First-principles data

α-lanthanum metaborate by Meep, on r²SCAN with the gap of HSE06 -> efficiency η of a metalens zone (λ = 365 nm) 30.9 %
NaCl·H2O (Pmma) by hybrid DFT (HSE06) -> computed energy band gap 6.46 eV